Nb2WSe2S4 [Cm, No. 8] was studied in rVV10, where its density of states within about 0.4 eV of the Fermi level equals 0.362 states/eV per atom.
The point defect Mn_Mg in MgSn2 [R32, No. 155] (1 out of 8) was studied in LDA (remark: doubtful), where its density of states within about 0.4 eV of the Fermi level equals 0.451 states/eV per atom.
The point defect Pb_Bi (site 1 of 2) in Ca8Bi5S [I-4, No. 82] (1 out of 10) was studied in optB88-vdW, where its density of states within about 0.4 eV of the Fermi level equals 0.372 states/eV per atom.
Within r2SCAN+rVV10, the neutral point defect V_Zr (12-fold site) in Zr6FeZn [C2/m, No. 12] (periodic cell with 32 atoms) is found to have a density of states within about 0.4 eV of the Fermi level of 1.016 states/eV per atom, a spin polarisation near the Fermi level of -3.81 %, a net spin moment of the cell of 4.457 μB and a largest spin moment on one atom of 2.203 μB.
NbO [Pm-3m, No. 221] was studied in OFR2, where its density of states within about 0.4 eV of the Fermi level equals 0.403 states/eV per atom.
A neutral Al vacancy (11-fold site) in Ir3Al4 [R-3m] (28-atom cell) was studied in AM05, where its density of states within about 0.4 eV of the Fermi level equals 0.410 states/eV per atom.
Within r2SCAN+D3(BJ), Ti2NbZn3 [P4/mmm, No. 123] is found to have a density of states within about 0.4 eV of the Fermi level of 0.794 states/eV per atom.
Ru5Ir [P-62m, No. 189] was studied in r²SCAN, where its density of states within about 0.4 eV of the Fermi level equals 0.795 states/eV per atom.
The point defect Si_Ga (site 1 of 3) in Sr2PtPd3Ga4 [P-4m2, No. 115] (1 out of 16) was studied in r2SCAN+SOC, where its density of states within about 0.4 eV of the Fermi level equals 0.479 states/eV per atom.
A neutral Zn vacancy in Ta2MoZn [P4/mmm] (32-atom cell) was studied in vdW-DF2, where its density of states within about 0.4 eV of the Fermi level equals 0.576 states/eV per atom.
The neutral point defect Sb_Br in La5Sb3Br [P63/mcm, No. 193] (periodic cell with 36 atoms) was studied in PBEsol, where its density of states within about 0.4 eV of the Fermi level equals 0.771 states/eV per atom.
The point defect Cu_Ni (next to 9 Ni and 3 Pd) in Co4Pd3Ni3 [P3m1, No. 156] (Cu doping level: 11.1%) was studied in PBEsol, where its density of states within about 0.4 eV of the Fermi level equals 1.123 states/eV per atom, its spin polarisation near the Fermi level equals -62.32 %, its net spin moment of the cell equals 29.27 μB and its largest spin moment on one atom equals 1.901 μB.
The point defect Co_Si in Fe5Si3 [P63/mcm, No. 193] (1 out of 12) was studied in HSE06 (remark: doubtful: the cells may differ in a second way, such as a distortion that only some of them made, so their differences needn't come from the stated change), where its density of states within about 0.4 eV of the Fermi level equals 0.239 states/eV per atom, its spin polarisation near the Fermi level equals -30.66 % and its largest spin moment on one atom equals 3.129 μB.
Within optPBE-vdW, the neutral point defect P_Pd (site 1 of 3) in MgPd3P [P-1, No. 2] (periodic cell with 30 atoms) is found to have a density of states within about 0.4 eV of the Fermi level of 0.396 states/eV per atom.
Ni3Ag3Al2 [Pmm2, No. 25] was studied in N12, where its density of states within about 0.4 eV of the Fermi level equals 0.554 states/eV per atom.
Within r2SCAN+SOC, the point defect Mg_Ti in β′-TiCu4 (1 out of 6) is found to have a density of states within about 0.4 eV of the Fermi level of 0.331 states/eV per atom.
The neutral point defect V_Hf (site 1 of 3) in Hf3TaAl2C2 [P3m1, No. 156] (periodic cell with 32 atoms) was studied in PBEsol, where its density of states within about 0.4 eV of the Fermi level equals 0.381 states/eV per atom.
A neutral Ge interstitial in CaPdRuGe2 [I-4m2] (25-atom cell) was studied in HSE06, where its density of states within about 0.4 eV of the Fermi level equals 0.338 states/eV per atom.
Within WC, TiMoC2 [R3m, No. 160] is found to have a density of states within about 0.4 eV of the Fermi level of 0.104 states/eV per atom.
Within BEEF-vdW, Ta substituting for Zr in Sc3Zr3MnAs2 [P31m] (1 in 9) is found to have a density of states within about 0.4 eV of the Fermi level of 1.076 states/eV per atom.
The neutral point defect V_O (site 2 of 3) in Sr3OsO6 [P-1, No. 2] (periodic cell with 30 atoms) was studied in OFR2, where its density of states within about 0.4 eV of the Fermi level equals 0.273 states/eV per atom, its spin polarisation near the Fermi level equals 86.98 %, its net spin moment of the cell equals 8 μB and its largest spin moment on one atom equals 1.808 μB.
Within LDA, the neutral point defect V_Sc in a sheet of ScTe3 (periodic cell with 32 atoms) (remark: doubtful) is found to have a density of states within about 0.4 eV of the Fermi level of 0.441 states/eV per atom.
Ta3Os [P4/mmm] was studied in LDA, where its density of states within about 0.4 eV of the Fermi level equals 0.514 states/eV per atom.
A neutral Sn interstitial in Ba2RuSnO6 [Fm-3m] (30-atom cell) was studied in r²SCAN, where its density of states within about 0.4 eV of the Fermi level equals 0.182 states/eV per atom, its spin polarisation near the Fermi level equals -90.56 %, its net spin moment of the cell equals 4.001 μB and its largest spin moment on one atom equals 1.162 μB.